First-principles data

Ir(acac)(CO)2/O2 thermal ALD process for Ir on Ir(211), doses: 10 Pa for 2 s then 100 Pa for 10 s, with 5 s purges, acac: acetylacetonate by a mean-field microkinetic model on RPBE//rev-vdW-DF2 (worse than guessing on published processes) (remark: this model missed its lab check; every site acts as a step edge in the model; the precursor already loosens a ligand as it lands; the model has no sink for the precursor's carbon, so any that stays limits growth; etching, with solid C favoured; that may be false, as this functional puts deposition too far uphill; etching may be this functional's error) → net GPC (Ir, 200 °C) -5.7 atoms/nm²
IrCl(CO)3–purge–Si2Cl6–purge–H2–purge sequence for thermal ALD of IrSi on the Si-terminated IrSi(011) substrate (lattice constants b < a < c), doses: 10 Pa for 2 s then 100 Pa for 10 s then 100 Pa for 10 s, with 5 s purges by a mean-field microkinetic model on rev-vdW-DF2 (worse than guessing on published processes) (remark: this model missed its lab check; growth from the precursor alone may be false; the model has no sink for the precursor's carbon, so any that stays limits growth; some by-products' volatility is assumed; saturation is unsure, as dense layers rebuild the surface; no growth of IrSi, with solid C favoured; that may be false, as this functional puts deposition too far uphill) → net GPC (Ir, 100 °C) 0.00 atoms/nm², net GPC (Si, 100 °C) 0.00 atoms/nm²